Simulation summary

compound; symmetry; system; method; remark; result
tetragonal CdCoO2; P4/nmm; -; SevenNet-l3i5 (machine-learned potential); not the ground state; "C44 37.84 GPa; VRH Poisson's ratio 0.379; longitudinal wave speed c_L in a polycrystal 5.333 km s⁻¹; transverse elastic wave velocity in the polycrystal 2.352 km s⁻¹; Debye temperature derived from elastic moduli 344.2 K"
cubic ZrIr3B; Pm-3m; -; PET-OMat-S (machine-learned potential); -; "G_VRH 71.94 GPa; E_Hill 196.9 GPa; C11 399.5 GPa; C12 175.9 GPa; C44 53.15 GPa; VRH Poisson's ratio 0.369"
tetragonal TaCrW; P-4m2; -; r2SCAN; -; mean density of states in a window of roughly ±0.4 eV centred on E_F 0.845 states/eV per atom
rhombohedral Ni2CuSn4; R-3m; -; PBEsol; -; volume per atom 18.4 Å³ per atom
Ta2W7; P-3m1; -; BEEF-vdW; doubtful: it includes the strain energy of another functional's geometry; E_form -0.08 eV atom⁻¹
tetragonal FeInO4; I4_1md; -; PBEsol+DMFT; -; "maximum dynamically screened moment of a d shell in the paramagnetic state 2.911 Bohr magnetons; max. d-shell μ_inst 3.176 Bohr magnetons"
triclinic Sn4SiCGe4; P1; +1% biaxial strain parallel to (001), zero out-of-plane strain; r2SCAN; -; "energy relative to the unstrained structure 2.049 meV atom⁻¹; average of the two in-plane principal stresses (tension taken as positive) 1.536 GPa"
trigonal TaSn3SSe7; P3m1; under biaxial strain of -0.5% in the (0001) plane; r2SCAN+D3(BJ); -; volume per atom 24.6 Å³ per atom
tetragonal La3RhS2; I4/mmm; -; AM05; doubtful: it includes the strain energy of another functional's geometry; E_form -1.55 eV atom⁻¹
hexagonal ScTe; P6_3/mmc; -; rSCAN; -; calculated bandgap energy 0.00 eV
hexagonal KCdCO3H; P-6m2; -; SCAN; -; calculated bandgap energy 1.89 eV
tetragonal GdLa3O; P4/mmm; -; r2SCAN; -; E_form -1.23 eV atom⁻¹